Simulation summary

Task: estimate the MACE-MPA-0 (machine-learned potential) result for Hg3Mn3Se4Te2 (P3m1) (remark: not the ground state).
Answer: volume 30.9 Å³/atom

Q: What does r2SCAN+SOC give for BaSrAl2Ga2O8 (P-3, trigonal) (+0.5% biaxial strain in the (0001) plane)?
A: The volume is 14.1 Å³/atom.

Q: What does DFT (r2SCAN) give for Nb6Cu5Rh (C2/m, monoclinic)?
A: The volume is 14.9 Å³/atom.

Q: What does DFT (PBEsol) give for CaCu2Zn2B (P4/mmm, tetragonal)?
A: The volume is 14.7 Å³/atom.

Task: estimate the PET-MAD-S 1.6+D3(BJ) (machine-learned potential) result for InGa4N5 (R3m).
Answer: volume 12.1 Å³/atom

Q: What does DFT (PBEsol) give for BaHfP2 (C2/m)?
A: The volume is 23.5 Å³/atom.

Q: What does HISS give for Ti2TaMo3 (Cmmm, orthorhombic)?
A: The volume is 15.9 Å³/atom.

Q: What does SevenNet-0 (machine-learned potential) give for Ga5PAsSb3 (R3m, rhombohedral)?
A: The volume is 26.7 Å³/atom.